| Compound | System | Method | Remark | NQCC C_Q for Ga-71 [MHz] |
|---|---|---|---|---|
| amorphous Ga-Zn oxide (Ga:Zn = 5:1) | Ga atom (bonded to 4 O at 1.82 to 1.87 Å) (the higher in coupling of 2 such), defect-free, quenched sample 5 | r2SCAN with semicore states | such values missed their lab check; a learned potential made the glass | 22.1 |